an adatom of Cl on free-standing monolayer WS2 (2H) under 2% biaxial compression | r2SCAN+rVV10 (remark: such values missed their lab check) | charge-state transition level (+1/0) referenced to the VBM -0.09 eV | charge-state transition level (+1/0) under the CBM 2.19 eV | (+1/0) charge transition level relative to the vacuum level -5.95 eV | charge-state transition level (0/-1) referenced to the VBM 1.03 eV | charge-state transition level (0/-1) under the CBM 1.08 eV | (0/-1) charge transition level relative to the vacuum level -4.84 eV
monoclinic HfO₂ [P2₁/c], In–Ta complex (In_Hf–Ta_Hf), lowest-energy configuration for each charge state | r²SCAN (remark: not checked against measurements) | charge-state transition level (0/-1) referenced to the VBM 4.07 eV | pressure coefficient of ε(0/-1) − EV 22 meV/GPa | d[EC − ε(0/-1)]/dP -17 meV/GPa
diamond-cubic Ge [Fd-3m], vacancy of Ge next to interstitial H, in its lowest form at each charge | r²SCAN (remark: the spin is unsure) | charge-state transition level (-1/-2) referenced to the VBM 0.30 eV | pressure coefficient of ε(-1/-2) − EV -1 meV/GPa | d[EC − ε(-1/-2)]/dP 48 meV/GPa
Ga₃AlP₄ [P4̄3m], H in an interstitial position, ordered alloy | G₀W₀@r2SCAN + r2SCAN relaxation energies (remark: a lower state may be missing; not converged with the cell's size; not checked against measurements) | charge-state transition level (+1/-1) referenced to the VBM 1.43 eV
rutile (TiO₂), Mo in an interstitial position | r2SCAN with HSE06 band edges (remark: a lower state may be missing; less sure for a partly filled d or f shell; an unsure finite-size correction; the host's gap is unsure; the guest may have taken a host atom's site) | charge-state transition level (+6/+4) referenced to the VBM 2.31 eV | charge-state transition level (+6/+4) under the CBM 1.07 eV
ScAl₇N₈ [Cm], Re-for-Al substitution, ordered compound, not a random alloy, Wyckoff site 2a, 4 × N at d_avg = 1.91 Å | DD-RSH-CAM (remark: spin-orbit coupling matters here, and is left out; less sure for a partly filled d or f shell) | charge-state transition level (+3/+2) referenced to the VBM 1.26 eV | charge-state transition level (+3/+2) under the CBM 4.75 eV | charge-state transition level (+2/+1) referenced to the VBM 2.79 eV | charge-state transition level (+2/+1) under the CBM 3.22 eV | charge-state transition level (+1/0) referenced to the VBM 3.84 eV | charge-state transition level (+1/0) under the CBM 2.16 eV
w-AlN, Be–Zn complex (Be_Al–Zn_Al), lowest-energy configuration for each charge state | HSE (remark: the spin is unsure; not checked against measurements) | charge-state transition level (0/-1) referenced to the VBM 0.82 eV | pressure coefficient of ε(0/-1) − EV -13 meV/GPa | d[EC − ε(0/-1)]/dP 57 meV/GPa
Al7BN8 [Cm], interstitial Ni, an ordered alloy | r2SCAN with HSE06 band edges (remark: a lower state may be missing; less sure for a partly filled d or f shell; a charge may not be stable; an unsure finite-size correction; the host's gap may be too narrow) | charge-state transition level (+4/+2) referenced to the VBM 0.05 eV | charge-state transition level (+4/+2) under the CBM 5.03 eV